Simulation summary

RuSiSe (Pmn21)
functional: HSE06
p-type Fermi surface complexity factor calculated with the HSE06 hybrid functional: 1.6
smallest principal hole effective mass (HSE06): 0.26 mₑ
maximum effective mass of holes over all directions with the HSE06 hybrid functional: 0.90 mₑ
minimum same-k energy spacing between the topmost valence band and the next near the valence band maximum in HSE06: 0.03 eV
assured hole Fermi surface complexity factor (HSE06): 1.5
assured hole density-of-states effective mass (HSE06): 0.56 mₑ

KTlF2 (P4/nmm, #129)
functional: HSE06
p-type Fermi surface complexity factor calculated with the HSE06 hybrid functional: 12.3
smallest principal hole effective mass (HSE06): 0.49 mₑ
minimum same-k energy spacing between the topmost valence band and the next near the valence band maximum in HSE06: 0.10 eV
assured hole Fermi surface complexity factor (HSE06): 12.3
assured hole density-of-states effective mass (HSE06): 3.94 mₑ